Simulation summary

Task: estimate the HSE result for an Y(V) center in rutile vanadium dioxide (space group P42/mnm) (1 of 8 replaced) (remark: doubtful: it includes the strain energy of another functional's geometry).
Answer: substitutional energy -1.38 eV

Q: What does LDA give for a Mg(Al) center (site 1 of 3) in Ga3Al3P5Sb (space group Cm) (1 of 9 replaced) (remark: doubtful: it includes the strain energy of another functional's geometry)?
A: The substitutional energy is 0.59 eV.

Task: estimate the HSE result for Sb substituting for Mg in SrMg2H6 (space group P4/mmm) (1 in 8) (remark: doubtful: it includes the strain energy of another functional's geometry).
Answer: substitutional energy 3.73 eV

Task: estimate the LDA result for a Pb(Sn) center in 4H-tin disulfide (1 of 8 replaced) (remark: doubtful: it includes the strain energy of another functional's geometry).
Answer: substitutional energy 1.30 eV